{"formula": "monazite-type calcium selenate", "sg": "P2₁/c", "xc": "r2SCAN", "maximum phonon frequency [1/cm]": 953, "maximum longitudinal phonon frequency at the Gamma point [1/cm]": 953, "average phonon frequency [1/cm]": 386, "Debye temperature from the mean lattice vibrational frequency [K]": 741, "largest frequency gap in the phonon band structure [1/cm]": 341, "zero-point vibrational energy (ZPVE) [meV atom⁻¹]": 71.8}
{"formula": "Bi₄As₂S₃", "sg": "P-3m1", "xc": "r²SCAN+rVV10", "remark": "has imaginary modes", "maximum phonon frequency [1/cm]": 245}